Simulation summary

Task: estimate the r2SCAN+rVV10 result for monoclinic ordered Sc0.25Al0.75N (space group #8).
Answer: energy of formation -1.66 eV/atom

Task: estimate the r²SCAN result for CuSCN (space group P63mc).
Answer: energy of formation 0.14 eV/atom

Q: What does PBEsol give for V2IrB2 (space group Pnnm)?
A: The energy of formation is -0.74 eV/atom.

Q: What does HSE06+D3 give for MgGa2Se2S2 (space group R-3m)?
A: The energy of formation is -1.04 eV/atom.

Task: estimate the r2SCAN+rVV10 result for monoclinic Al2GeI8 (space group #12).
Answer: energy of formation -0.62 eV/atom

Q: What does r²SCAN give for monoclinic Zr3Y2Si4 (space group #14)?
A: The energy of formation is -0.94 eV/atom.

Task: estimate the HSE06 result for monoclinic GeW2O8 (space group #13).
Answer: energy of formation -1.87 eV/atom

Q: What does r2SCAN+rVV10 give for Rh3Te8 (space group R-3)?
A: The energy of formation is -0.41 eV/atom.

Q: What does r²SCAN give for cubic ordered Mg0.75Zn0.25O (space group #215)?
A: The energy of formation is -2.53 eV/atom.

Q: What does r²SCAN give for orthorhombic ReTaAs (space group #62)?
A: The energy of formation is -0.10 eV/atom.

Task: estimate the r²SCAN result for spinel Mn2MgO4 (space group #141).
Answer: energy of formation -2.36 eV/atom

Q: What does r2SCAN+rVV10 give for tetragonal ordered Mg0.5Hg0.5S (space group #115)?
A: The energy of formation is -0.91 eV/atom.

Task: estimate the r²SCAN result for tetragonal Cd4Au2K (space group #136).
Answer: energy of formation -0.27 eV/atom

Q: What does r²SCAN give for rock-salt ZrS (space group Fm-3m) (no spin)?
A: The energy of formation is -1.56 eV/atom.

Q: What does r2SCANh give for triclinic Cr7P6O24 (space group #2)?
A: The energy of formation is -2.44 eV/atom.

Q: What does r2SCAN+rVV10 give for rhombohedral AlScCO (space group #166)?
A: The energy of formation is -1.95 eV/atom.

Task: estimate the r²SCAN result for rhombohedral Rh3La2Ge (space group #166).
Answer: energy of formation -0.88 eV/atom

Task: estimate the r²SCAN result for monoclinic ScTaAs2O12S (space group #9).
Answer: energy of formation -2.09 eV/atom

Task: estimate the HSEsol result for cubic BeMg3Tl24Cl32 (space group #221).
Answer: energy of formation -1.17 eV/atom

Task: estimate the r²SCAN result for monoclinic Sr3Cs2Cl8 (space group #12).
Answer: energy of formation -2.65 eV/atom

Task: estimate the r²SCAN result for rhombohedral W5Nb3 (space group #160).
Answer: energy of formation -0.06 eV/atom

Task: estimate the r²SCAN result for rhombohedral SmGeO (space group #166).
Answer: energy of formation -2.32 eV/atom

Q: What does r²SCAN give for monoclinic TaHf2C3 (space group #12)?
A: The energy of formation is -0.99 eV/atom.

Task: estimate the HSE06+D3 result for rhombohedral MoTe7S16 (space group #166).
Answer: energy of formation 0.06 eV/atom

Q: What does r²SCAN give for tetragonal AlTa8 (space group #139)?
A: The energy of formation is -0.05 eV/atom.

Q: What does r2SCAN+rVV10 give for hexagonal WCdN2 (space group #194)?
A: The energy of formation is -0.27 eV/atom.

Task: estimate the r²SCAN result for tetragonal Ta2SiAs3 (space group #115).
Answer: energy of formation -0.40 eV/atom

Task: estimate the r²SCAN result for orthorhombic Lu2EuO4 (space group #62).
Answer: energy of formation -3.62 eV/atom

Q: What does r2SCAN+rVV10 give for triclinic RhBi24As7S48 (space group #1)?
A: The energy of formation is -0.34 eV/atom.

Task: estimate the r²SCAN result for tetragonal FeCaP (space group #129).
Answer: energy of formation -0.78 eV/atom

Q: What does r2SCAN+rVV10 give for Ag16Sn7TaTe8S16 (space group P1)?
A: The energy of formation is -0.25 eV/atom.

Q: What does HSE06 give for orthorhombic HfZnN2 (space group #33)?
A: The energy of formation is -0.99 eV/atom.